With r²SCAN+rVV10, we obtain for the band of the bend of OH bonded to Si (the 3rd highest in wavenumber of 3 such; 3 modes per cell) at the reacting site before the step Hf-O-H* + ZrCl4 → Hf-O-ZrCl3* + HCl (earlier: HfCl4 binds at O-H and loses Cl as HCl, then H2O replaces the grafted group's Cl with OH, releasing HCl (three times)) on hydroxylated (101) face of α-cristobalite SiO2 with 4.9 OH nm⁻² present as single silanols (1.6 nm² cell) (remark: not checked against measurements; less sure, as it couples to atoms that were held) a surface-normal component of the infrared intensity per cell of 45 km/mol.